First-principles data

* rhombohedral ZnSiO₃ [R3c]: PBEsol static dielectric constant κ 24.9
* LaLuO3 [P2/c], 2 + 2 superlattice: PBEsol static dielectric constant κ 24.5 [measured: LaLuO3 (perovskite, Pnma): static permittivity 22 (single crystal)]
* cubic PdLuLiSi [F4̄3m]: PBEsol (remark: doubtful) static dielectric constant κ 25.1
* K2AlRhSeS3 [Cm], 1 + 1 superlattice: PBEsol static dielectric constant κ 11.5
* AlGaSe3 [Pmm2], 1 + 1 superlattice: PBEsol (remark: doubtful) static dielectric constant κ 10.4
* monoclinic ordered CuAl₀.₅Ga₀.₅O₂ [P2/c], m/n superlattice, m = 2, n = 2: PBEsol static dielectric constant κ 10.1
* orthorhombic MgAsP [I2₁2₁2₁], m/n superlattice, m = 1, n = 1: PBEsol (remark: doubtful) static dielectric constant κ 14.3
* rhombohedral RhNaSe₂ [R3̄m]: PBEsol (remark: doubtful) static dielectric constant κ 18.9